compound, system, method, Wiberg bond order from Fe to the ligand's O, lowest Wiberg bond order from Fe to water, highest Wiberg bond order from Fe to water
[Fe(NO₃)(H₂O)₅]⁺ in aqueous solution, "octahedral, quintet, ligand bound by 1 O; ligand, in any protonation state: nitrate", ωB97M-V/SMD//B3LYP-D4 with no outer waters, 0.16, 0.15, 0.17